First-principles data

[r²SCAN+rVV10] (0001)-oriented α-quartz (SiO2) with 9.7 × 10¹⁴ geminal surface hydroxyls per cm², etch step (*O)2SiF(OH) + HF(g) + H2O(g) → (*O)2SiF2 + H2O(g) + H2O(g) (HF replacing OH, with H2O as the proton's relay), A_cell = 1.44 nm²: dipole moment change Δμz per cell (z pointing out of the surface, after minus before the step, any volatile product removed) = 0.00 e Å
[r²SCAN+rVV10] bare silicon (100) surface with p(2×2) buckled dimers, reaction TaCl5 → TaCl4* + Cl* (dissociative adsorption), A_cell = 1.18 nm²: change in the outward cell dipole on forming the adsorbed products, relative to the surface before the step = 0.16 e Å